[Pt(OH)2(H2O)4]2+ (solvent: water) (S = 0 state in an octahedral environment) was studied in ωB97M-V/SMD//B3LYP-D4 with no outer waters, where its Pt–OH Wiberg bond index equals 0.64, its minimum platinum–water Wiberg bond index equals 0.28 and its largest Wiberg index between platinum and any aqua ligand equals 0.41. Within rev-vdW-DF2, the reaction Mo((CH3)3CN)2(N(CH3)2)* → Mo((CH3)3CN)2* + N(CH3)2* on Mo(110) (remark: this method missed its lab check) is found to have an E_a from the adsorbed reactant of 0.45 eV. Within r2SCAN + Boltzmann transport with a constant mean free path, bcc Mg (r2SCAN-relaxed structure) (remark: not checked against measurements; the lattice has imaginary phonons at 295 K in one or more functionals) is found to have a relative resistivity change in a transverse magnetic field (orbital effect, averaged over three axes, B times mean free path of 100 T nm) of 1.2 %, a relative resistivity change in a transverse magnetic field (orbital effect, averaged over three axes, B times mean free path of 1000 T nm) of 37 %, an ordinary (orbital) longitudinal magnetoresistance averaged over three axes at a field–mean-free-path product of 100 T nm of 0.84 % and an ordinary (orbital) longitudinal magnetoresistance averaged over three axes at a field–mean-free-path product of 1000 T nm of 23 %. Within LC-ωPBE-D3(BJ)/SMD//B3LYP-D4, acidic In–P hydrolysis (cluster: In(OH)2(H2O)-PH2, model for: InP, etchant: aq. H3O⁺) (hydrolysis in 1 M etchant with 3 extra explicit solvent waters) (remark: this method missed its lab check; the change with temperature is unreliable; the metal has fewer neighbors than in many solids, so may react far more easily than its film; the metal may hold too few waters; ωB97M-V's barriers on metals are below measured ones) is found to have a per-bond log10 TST rate (rate in s⁻¹) for 1 M etchant at T = 80 °C of 1.2 and a per-bond log10 TST rate (rate in s⁻¹) for 1 M etchant at T = 160 °C of 3.3. Within r2SCAN-D4//ωB97X-D3(BJ), the gas-phase dissociative ionization e⁻ + SnH2Br2 → SnH2Br⁺ + Br + 2 e⁻ (remark: not checked against measurements) is found to have a thermochemical threshold at 0 K of 11.11 eV. t-ZrO2:Gd (P42/nmc) with 6.25% Gd on the cation sublattice and 1.56% charge-compensating V_O on the O sublattice (cell and ions relaxed to zero stress, single Zr30Gd2O63 SQS cell) was studied in r2SCAN+rVV10 (remark: not checked against measurements), where its shortest edge length of the pseudo-cubic unit cell equals 5.102 Å, its intermediate pseudocubic lattice parameter equals 5.110 Å and its longest pseudocubic lattice parameter equals 5.187 Å. Substitutional Sb on the Cu site at the (111) extrinsic stacking fault in cubic Cu (space group Fm-3m) was studied in RPBE on r2SCAN geometries (remark: not checked against measurements), where its segregation energy at the site closest to the fault plane (negative = bound) equals -0.101 eV. Within DFT-HSE06, B on Si's site next to a vacancy of O in Si2N2O (space group Cmc21) (charge 0, spin 1/2, about C1 symmetry, nucleus: N with 3 Si at 1.72 to 1.74 Å, 1.74 Å from the atom with the most spin) is found to have a smallest-magnitude principal value of the ¹⁴N hyperfine tensor of 22.5 MHz, a nitrogen-14 hyperfine interaction tensor eigenvalue with the middle absolute value of 22.9 MHz, a principal ¹⁴N hyperfine coupling constant of largest magnitude of 35.9 MHz and a core polarisation term of the ¹⁴N isotropic HFCC of -3.89 MHz. Within r2SCAN ΔSCF on r2SCAN+rVV10 geometries, an Al atom (bonded to 3 F, and to O of the surface) of intact adsorbed AlF3 on SiO2(101) (α-cristobalite, single SiOH: 4.9 nm⁻²) (adsorbed at a surface density of 0.61 × 10¹⁴ per cm²) (remark: its lab check passed, but had no case like this; its calibration, in a metal, may not carry over) is found to have a binding energy E_b of the aluminum 2p3/2 level with respect to the vacuum level of the surface without adsorbates (calibrated to one measured line) of 81.19 eV. Within HSE06-D3(BJ)//r2SCAN+rVV10, the reaction SiH2Cl* + H* → SiH2* + HCl(g) (elimination from an adsorbed fragment; the group's Cl leaves with the other site's H, and its Si atom bonds to that site) at an atom of a step's edge and a top atom bonded to it (C-SiH2Cl and Si-H) on otherwise H-covered 4H-SiC(0001) with bilayer steps (2.62 nm² cell) (remark: not checked against measurements; the initial surface has a lower form) is found to have a ΔE to the non-interacting products (reaction energy) of 2.65 eV and an energy of reaction to the adsorbed products (desorption not included) of 2.37 eV. A C atom (in C4H14N3Ti; bonded to 3 H and N; one of 4 alike) of the adsorbed product of the step N-Ti(NMe2)3* + NH3 → N-Ti(NH2)(NMe2)2* + HNMe2 (earlier: Ti(NMe2)4 binds at N-H and loses NMe2 as HNMe2) on (0001) surface of β-Si3N4 with NH2 and NH coverages of 6.0 and 6.0 nm⁻² (adsorbed at a surface density of 0.67 × 10¹⁴ per cm²) was studied in r2SCAN on r2SCAN+rVV10 geometries (remark: the product may have lower forms), where its ground-state partial charge on C from Bader analysis equals 0.37 e, its Bader charge on C in the core-hole state, including the charge of the hole equals -0.76 e, its ΔN_Bader of the adsorbate (core-hole state minus ground state, overestimates charge transfer) equals 0.12 and its initial-state ΔBE(C 1s) range across like atoms (max − min) equals 0.18 eV. Within transition-state theory on r2SCAN+rVV10, one H2O molecule in SiBCN glass (H atomic fraction 8%, model stoichiometry Si28B24N54C8H10) (at the diffusion bottleneck of one supercell, ring containing 4 Si, 5 B and 9 N, centred 1.78 Å from the nearest atom of the undistorted network, closest approach O···H 1.86 Å) (remark: not checked against measurements; the glass is a bond-switching model; may hold only below about 10^-3 Pa; for the intact gas, which may also react with the glass; a lower path may be missing; uncertain by an order of magnitude or more; a real film may be far more permeable) is found to have a log10(P in mol/m/s/Pa) for the given cell, dilute-gas regime, 25 °C of -13.3.